Calculated properties

| formula | symmetry | functional | remark | total magnetic moment per atom [μ_B/atom] |
|---|---|---|---|---|
| Li₄ZnBeO₄ | I-42m | DFT-r2SCAN | - | 0.00 |
| Mo2Te3 | C2/c | r2SCAN+rVV10 | - | 0.00 |
| GeRuO3 | Cm | DFT-r2SCAN | - | 0.01 |
| Li₃Y₂InF₁₂ | I4₁/a | DFT-r2SCAN | - | 0.00 |
| Nb₅Fe₃ | Cmmm | DFT-r2SCAN | - | 0.47 |
| Ti₂Co₃RhSn₂ | Pn-3m | DFT-r2SCAN | - | 0.50 |
| LaTa₅N₄ | Pmmm | DFT-r2SCAN | - | 0.00 |
| BaTa3Zn5 | P-6m2 | DFT-r2SCAN | the magnetic order is undecided | 0.00 |
| NbMo₄N₃ | C2/m | DFT-r2SCAN | - | 0.00 |
| NiTiB6N6F6 | P312 | DFT-r2SCAN | the magnetic order is undecided | 0.10 |
| NbCrP3 | Cmc21 | r2SCAN+rVV10 | - | 0.00 |
| Sc₂RhO₅ | Cc | DFT-HSE06 | the magnetic order is undecided | 0.12 |
| Ni₂Ti₃N₃ | I4/mmm | DFT-PBEsol | - | 0.00 |
| LaY₂GaO₆ | P1 | DFT-r2SCAN | - | 0.00 |
| SrSb₂ | P2₁/m | r2SCAN+rVV10 | - | 0.00 |
| WMoO₅ | I-42d | r2SCAN+rVV10 | - | 0.00 |